Compound  System  Method  Remark  Result
amorphous HfO2 with 6.7 OH per 100 Å² of surface  reaction O-H* + GaMe3 → O-GaMe2* + CH4 (GaMe3 = trimethylgallium) at a full inhibitor layer of (dimethylamino)trimethylsilane (bound by SiMe3(NMe2) + H* → SiC3H9* + C2H7N; 2.5 per nm²), 1.19 nm² supercell, gas pressure 10 Pa  transition-state theory on optB88-vdW//r2SCAN+rVV10  not checked against measurements; one patch of a glass that a learned potential made; with estimated vibrations  log10(net TOF / s⁻¹) at 150 °C, without competing reactions -1.5; log10(net TOF / s⁻¹) at 250 °C, without competing reactions -1.9; log10(net TOF / s⁻¹) at 350 °C, without competing reactions -2.1
TiN (100), bare  reaction [C6H6N]* + GaCl3 → Cl* + [C6H6N]GaCl2 at a full inhibitor layer of aniline (bound by aniline → C6H6N* + ½ H2; 4.5 per nm²), 1.78 nm² supercell, gas pressure 10 Pa  transition-state theory on r2SCAN+rVV10  not checked against measurements; an unconfirmed saddle; its electronic state is in doubt; with estimated vibrations  log10(net TOF / s⁻¹) at 150 °C, without competing reactions -7.9; log10(net TOF / s⁻¹) at 250 °C, without competing reactions -6.5; log10(net TOF / s⁻¹) at 350 °C, without competing reactions -5.5
clean W(110)  reaction Hf(NMe2)4 → Hf(NMe2)3* + NMe2* (Hf(NMe2)4 = tetrakis(dimethylamido)hafnium) at a full inhibitor layer of benzoic acid (bound by PhCOOH → C7H5O2* + ½ H2; 2.0 per nm²), 1.48 nm² supercell, gas pressure 10 Pa  transition-state theory on r2SCAN+rVV10  not checked against measurements; the inhibitors move aside, over an unknown barrier; with estimated vibrations  log10(net TOF / s⁻¹) at 150 °C, without competing reactions -23.6; log10(net TOF / s⁻¹) at 250 °C, without competing reactions -20.4; log10(net TOF / s⁻¹) at 350 °C, without competing reactions -18.2
amorphous TiO2 with 4.1 OH per nm², carrying the product of O-H* + RuCp2 → O-Ru(C5H5)* + CpH  reaction Ru(C5H5)* + H2 → RuH(C5H5)* + H* (with that H on an atom that held the fragment), 1.46 nm² cell, gas at 10 Pa  transition-state theory on HSE06-D3(BJ)//r2SCAN+rVV10  not checked against measurements; a lower path may exist; includes a rearrangement of the surface; one patch of a glass that a learned potential made; the path runs on past a lower product; the product can fall back, so it assumes a further step that takes 1 s  log10(net TOF / s⁻¹) at 150 °C, without competing reactions -15.1; log10(net TOF / s⁻¹) at 250 °C, without competing reactions -14.3; log10(net TOF / s⁻¹) at 350 °C, without competing reactions -13.8; log10(net TOF / s⁻¹) at 450 °C, without competing reactions -13.4